Within DFT (r2SCAN), Sr2H3B5O11 [C2] is found to have a band gap pressure coefficient of 70.0 meV/GPa, a calculated volume deformation potential of the band gap aV of -6.00 eV and a bulk modulus (K) of 85.8 GPa.

monoclinic Ta₂Nb₂C₃ [C2/m, No. 12] was studied in DFT (r2SCAN), where its average Bader charge of Ta equals 1.36 e, its average Bader charge of Nb equals 1.55 e and its average Bader charge of C equals -1.94 e.

Within r²SCAN+U shifted to the HSE06 gap, cubic ordered Mg₀.₅Cd₀.₅Cr₂O₄ [F4̄3m, No. 216] is found to have an absorption threshold for vertical transitions at α = 10 μm⁻¹ of 5.18 eV, a linear absorption coefficient (direct transitions, 589 nm) of 0.00 per μm and an ideal solar conversion efficiency of a 0.5 micron thick PV cell without phonon-assisted absorption of 0.0 %.

rhombohedral ordered Sr₀.₅Ca₀.₅UO₄ [R3̄m, No. 166] was studied in DFT (r2SCAN), where its heat of formation equals -3.46 eV per atom.